DFT results

* NaAg2BiBr6 (R3): rVV10 (remark: doubtful: it includes the strain energy of another functional's geometry) formation energy -0.97 eV per atom
* Ca2PdCuP2 (P-6m2): MACE-MPA-0 (machine-learned potential) lowest optical phonon at the zone centre (negative if imaginary) 76.62 cm⁻¹
* trigonal InGa5P6 (P31m, No. 157): PBEsol elastic constant C13 36.71 GPa, elastic constant C33 176.8 GPa, elastic constant C44 39.06 GPa, Poisson's ratio (Hill average) 0.254, Vickers hardness (empirical estimate) 7.217 GPa, longitudinal speed of sound in a polycrystal 5.806 km/s
* tetragonal Sr3Ca2Bi2O2 (P-4m2, No. 115): MACE-MPA-0 (machine-learned potential) bulk modulus 45 GPa